Formula	Case	Method	Remark	Result
amorphous HfO2 with 6.7 OH per nm²	reaction C4H11O3Si* + H* → Si(nBu)(OH)3 at a full inhibitor layer of butyltrihydroxysilane (bound by Si(nBu)(OH)3 + OH* → SiC4H11O3* + H2O; 4.2 per nm²), 1.19 nm² cell	transition-state theory on optB88-vdW//r2SCAN+rVV10	r2SCAN+rVV10 missed its lab check on layers' densities and losses; one patch of a glass that a learned potential made; the reference surface relaxed to a lower form	E_a(forward, 250 °C) in the Arrhenius rate law 0.70 eV; decadic logarithm of the rate constant for the forward step in s⁻¹ at 250 °C 6.5; log10 of the reverse rate constant in s⁻¹ at 250 °C 8.5; −k_B d ln k_des/d(1/T) of the gaseous product at 250 °C 2.20 eV; 250 °C desorption rate constant of the gaseous product, as log10(k/s⁻¹) 0.2
bare Cu(110)	reaction C5H14NSi* → CH2* + C4H12NSi* at a full inhibitor layer of (dimethylamino)trimethylsilane (bound by SiMe3(NMe2) → SiC5H14N* + ½ H2; 1.9 per nm²), 1.08 nm² cell	transition-state theory on optB88-vdW//r2SCAN+rVV10	r2SCAN+rVV10 missed its lab check on layers' densities and losses; the saddle may be that of another motion; with estimated vibrations	E_a(forward, 250 °C) in the Arrhenius rate law 1.39 eV; decadic logarithm of the rate constant for the forward step in s⁻¹ at 250 °C 0.2; base-10 logarithm of the per-site forward rate in s⁻¹ at 250 °C, assuming no reverse reaction 0.2
bare TiN(100) slab	reaction C2H5S* → C2H4 + S* + H* at a full inhibitor layer of diethyl sulfide (bound by Et2S → C2H5S* + C2H5*; 2.2 per nm²), supercell area of 1.78 nm²	transition-state theory on rev-vdW-DF2//r2SCAN+rVV10	r2SCAN+rVV10 missed its lab check on layers' densities and losses; with estimated vibrations	E_a(forward, 250 °C) in the Arrhenius rate law 1.86 eV; decadic logarithm of the rate constant for the forward step in s⁻¹ at 250 °C -4.3; log10 of the reverse rate constant in s⁻¹ at 250 °C 9.3; −k_B d ln k_des/d(1/T) of the gaseous product at 250 °C 0.32 eV; 250 °C desorption rate constant of the gaseous product, as log10(k/s⁻¹) 12.5